| crystal | symmetry | case | method | remark | result |
|---|---|---|---|---|---|
| c-BAs | - | sulfur atom occupying an arsenic lattice site, +1 charge state, 1 × 10²⁰ defects per cm³, excluding phonon scattering by free carriers | r²SCAN + T-matrix and Boltzmann transport | this method missed its lab check on dopants that give free carriers | κ_lat at 300 K with boundary scattering (L = 20 nm) 20.4 W/mK; κ_lat at 300 K with boundary scattering (L = 100 nm) 62.8 W/mK; κ_lat at 300 K with boundary scattering (L = 1000 nm) 156 W/mK |
| GaSb | - | carbon atom occupying a gallium lattice site, +1 charge state, 1 × 10²⁰ defects per cm³, excluding phonon scattering by free carriers | HSE06 (partly with r²SCAN force constants) + T-matrix and Boltzmann transport | the same calculation in r2SCAN missed its lab check on dopants that give free carriers; the defect's scattering is probably a little low | κ_lat at 300 K with boundary scattering (L = 20 nm) 3.82 W/mK; κ_lat at 300 K with boundary scattering (L = 100 nm) 8.25 W/mK; κ_lat at 300 K with boundary scattering (L = 1000 nm) 17.4 W/mK |
| zincblende BN | - | cobalt atom occupying a boron lattice site, charge state -1, 3 unpaired electrons, free-carrier scattering neglected, defect concentration 1 × 10²⁰ cm⁻³ | HSE06 (partly with r²SCAN force constants) + T-matrix and Boltzmann transport | the same calculation in r2SCAN missed its lab check on dopants that give free carriers; leaves out scattering by the defect's spin or reorientation | phonon thermal conductivity at 300 K with the defect's mass mismatch but unchanged force constants 400 W/mK |
| alpha-Al2O3 | R-3c | averaged over directions | r²SCAN + Boltzmann transport (3- and 4-phonon scattering) | not checked against measurements | κph at 300 K for monoisotopic material 39.6 W/mK |
| ZnInGaO4 | R3m | Er on Zn's site, ordered model, charge +1, no free-carrier scattering, averaged over directions | r²SCAN + T-matrix and Boltzmann transport | this method missed its lab check on dopants that give free carriers; the defect's scattering is probably a little low; the real, disordered material conducts heat much less well | phononic thermal conductivity at 300 K with 1 × 10¹⁷ defects per cubic centimeter 24.7 W/mK; lattice thermal conductivity at 300 K for a defect concentration of 1 × 10¹⁸ cm⁻³ 24.6 W/mK; lattice heat conductivity for 1 × 10¹⁹ defects per cubic centimeter at 300 K 23.3 W/mK; κ_latt(300 K) at a defect concentration of 1×10²⁰ cm⁻³ 18.2 W/mK; kL (300 K, defect conc. 1e21 cm⁻³) 10.1 W/mK |
| ZnO | - | gold atom occupying a zinc lattice site, q = -1, Au relaxed off-site, no electron–phonon scattering, defect density 1e20 cm⁻³, isotropic average | r²SCAN + T-matrix and Boltzmann transport | this method missed its lab check on dopants that give free carriers | phonon thermal conductivity at 300 K with the defect's mass mismatch but unchanged force constants 30.5 W/mK |
| AlN | - | iron atom occupying an aluminum lattice site, neutral defect with 5 unpaired electrons, concentration 1 × 10²⁰ cm⁻³, directionally averaged | PBEsol (partly with r²SCAN force constants) + T-matrix and Boltzmann transport | the same calculation in r2SCAN missed its lab check; leaves out scattering by the defect's spin or reorientation | κ_lat at 300 K with boundary scattering (L = 20 nm) 29.4 W/mK; κ_lat at 300 K with boundary scattering (L = 100 nm) 63.2 W/mK; κ_lat at 300 K with boundary scattering (L = 1000 nm) 112 W/mK |
| bixbyite In2O3 | Ia-3 | N on O's site, charge +3, 2 unpaired electrons, N relaxed off the site, no free-carrier scattering | r²SCAN + T-matrix and Boltzmann transport | this method missed its lab check on dopants that give free carriers; the defect's scattering is probably a little low; leaves out scattering by the defect's spin or reorientation; rough, as an atom is too loosely held to be harmonic | phononic thermal conductivity at 300 K with 1 × 10¹⁷ defects per cubic centimeter 13.4 W/mK; lattice thermal conductivity at 300 K for a defect concentration of 1 × 10¹⁸ cm⁻³ 13.3 W/mK; lattice heat conductivity for 1 × 10¹⁹ defects per cubic centimeter at 300 K 12.3 W/mK; κ_latt(300 K) at a defect concentration of 1×10²⁰ cm⁻³ 8.41 W/mK |
| zinc-blende GaP | F-43m | Na on Ga's site, charge -2, no free-carrier scattering | PBEsol (partly with r²SCAN force constants) + T-matrix and Boltzmann transport | the same calculation in r2SCAN missed its lab check on dopants that give free carriers; the defect's scattering is probably a little low | phononic thermal conductivity at 300 K with 1 × 10¹⁷ defects per cubic centimeter 95.4 W/mK; lattice thermal conductivity at 300 K for a defect concentration of 1 × 10¹⁸ cm⁻³ 86.3 W/mK; lattice heat conductivity for 1 × 10¹⁹ defects per cubic centimeter at 300 K 60.8 W/mK; κ_latt(300 K) at a defect concentration of 1×10²⁰ cm⁻³ 30.0 W/mK; kL (300 K, defect conc. 1e21 cm⁻³) 11.5 W/mK |
| monoclinic HfO2 | P21/c | oxygen monovacancy (V_O), threefold O site, neutral, 1e20 defects/cm³, axes a < b < c | PBEsol (partly with r²SCAN force constants) + T-matrix and Boltzmann transport | the same calculation in r2SCAN missed its lab check; the host's anharmonic force constants fit less well than usual; a lower structure may have been missed; this charge state may not be the stable one | κL along a at 300 K 11.6 W/mK; lattice thermal conductivity along the b axis at 300 K 12.9 W/mK; κph (⊥ ab, T = 300 K) 10.0 W/mK |
| monoclinic ZrO2 | P21/c | gallium atom occupying a zirconium lattice site, defects of charge -1 at 1×10²⁰ cm⁻³, no scattering by free electrons or holes, mean over crystal directions | PBEsol (partly with r²SCAN force constants) + T-matrix and Boltzmann transport | the same calculation in r2SCAN missed its lab check on dopants that give free carriers; the defect's scattering is probably a little low; the host's anharmonic force constants fit less well than usual | phonon thermal conductivity at 300 K with defect-induced force-constant changes but no mass difference 9.03 W/mK |
| InAs | - | hafnium atom occupying an indium lattice site, +1 charge state, excluding phonon scattering by free carriers | r²SCAN + T-matrix and Boltzmann transport | this method missed its lab check on dopants that give free carriers; the defect's scattering is probably a little low; the host's gap nearly or wholly closes in this functional | phononic thermal conductivity at 300 K with 1 × 10¹⁷ defects per cubic centimeter 24.2 W/mK; lattice thermal conductivity at 300 K for a defect concentration of 1 × 10¹⁸ cm⁻³ 24.0 W/mK; lattice heat conductivity for 1 × 10¹⁹ defects per cubic centimeter at 300 K 22.7 W/mK; κ_latt(300 K) at a defect concentration of 1×10²⁰ cm⁻³ 16.2 W/mK; kL (300 K, defect conc. 1e21 cm⁻³) 7.43 W/mK |